amorphous InGaZnO4 of low density (4.75 g/cm³), O atom (bonded to 2 Ga and 1 Zn at 1.87 to 2.03 Å), defect-free, quenched sample 5 | DFT (r2SCAN) (remark: such values missed their lab check; a learned potential made the glass; the sign means little, as η is near 1) | quadrupole coupling C_Q of ¹⁷O: 5.13 MHz | field-gradient asymmetry η: 0.99